Simulation summary

Q: What does r2SCAN+rVV10 give for ordered Mg0.25Cd0.75S [Pmn2_1, no. 31] (temperature: 300)?
A: The κ_ph ∥ c (300 K, BTE, r2SCAN) is 6.10 W/mK.